Computed values

RhSc3Si3(0 0 1) [No. 62] was studied in RPBE, where its E_ads(H) from RPBE equals -0.50 eV, its adsorption energy of CO calculated with the RPBE functional equals -1.937 eV and its relative adsorption energy Ead(H) − Ead(CO) at the RPBE level equals 1.43 eV.
Within RPBE, SnBi4Te7(0001) [No. 164] is found to have an E_ads(H) from RPBE of 1.13 eV.
Within RPBE, IrLaO4(1 0 0) [No. 14] (slab: large) is found to have an E_ads(H) from RPBE of -1.46 eV, an adsorption energy of CH3 calculated with the RPBE functional of -0.13 eV and a relative adsorption energy Ead(H) − Ead(CH3) at the RPBE level of -1.34 eV.
The (10-12) surface of CePdAs [P63/mmc] was studied in RPBE, where its E_ads(H) from RPBE equals -0.63 eV, its E_ads(O) from RPBE equals -2.12 eV and its RPBE adsorption energy of H relative to that of O equals 1.48 eV.